Simulation summary

ScHfSn (P6_3/mmc) by r2SCAN -> density 8.75 g cm⁻³, E_hull (compound itself excluded from the hull) 113 meV per atom, E_coh per atom 5.00 eV/atom, N(E_F) 1.01 per eV per atom